RPBE on rescaled rev-vdW-DF2 geometries gives a layer of atomic N on the Al-terminated Al3Ti(110) surface (5.7 N atoms/nm²) (remark: the same calculation in rev-vdW-DF2 missed its lab check on pure metals) a per-N average adsorption energy relative to gaseous NH3 minus 3/2 gaseous H2, negative if exothermic of 0.02 eV.
rev-vdW-DF2 gives a layer of atomic N on the Al-terminated NiAl(100) surface (4.5 N atoms/nm²) (remark: this method missed its lab check on pure metals; the clean slab may be magnetic) a per-N average adsorption energy relative to gaseous NH3 minus 3/2 gaseous H2, negative if exothermic of -0.54 eV.
r²SCAN+rVV10 on rescaled rev-vdW-DF2 geometries gives a layer of atomically adsorbed N on the CoSi(100) face terminated by both Co and Si (10.3 N atoms per nm²) (remark: the same calculation in rev-vdW-DF2 missed its lab check on pure metals; the slab may have a lower magnetic state; the clean slab may be magnetic; metastable, as a structure with another adatom moved lies over 1 eV lower) a per-N average adsorption energy relative to gaseous NH3 minus 3/2 gaseous H2, negative if exothermic of 1.17 eV.